| Crystal | Symmetry | System | Functional | Remark | Result |
|---|---|---|---|---|---|
| ordered GaP₀.₇₅Sb₀.₂₅ | I4̄2m | - | B3LYP | - | strong-absorption edge at α = 10 × 10⁴ cm⁻¹ 3.031 eV; R(589 nm) 30.29 %; index of refraction at 589 nm 3.446; imaginary refractive index (589 nm) 0.068; index of refraction at 193 nm 1.955; imaginary refractive index (193 nm) 3.114 |
| Co2Au2CuSb | P-6m2 | - | hybrid DFT (HSE06) | - | magnetization M 0.56 μB per atom |
| C₆H₈O₄ | P1 | at 4 GPa | r²SCAN+D3(BJ) | - | cell parameter a 4.170 angstrom; b lattice parameter 4.192 angstrom; unit-cell edge length c 7.721 angstrom; density 1.810 g/cm³; nearest-neighbor distance averaged over all atoms 1.092 angstrom |
| NbRh2 | Fd-3m | - | HSE12 | without LO-TO splitting | highest Γ-point phonon frequency 347 cm^-1 |
| ordered Hf₀.₇₅Zr₀.₂₅S₂ | R3̄m | +2.4% uniaxial strain along [1-100] | HSE06+D3 | - | average volume per atom 23.7 A^3/atom |
| Ga₃Ba₃Si₂SbO₁₄ | P321 | - | hybrid DFT (HSE06) | - | calculated minimum direct band gap 5.449 eV; median optical transition energy 12.51 eV |
| LuS2 | C2/m | - | WC | - | average volume per atom 20.9 A^3/atom |
| CoHgC₄N₄Se₄ | I4̄ | - | HISS | - | calculated VBM–CBM gap 3.65 eV |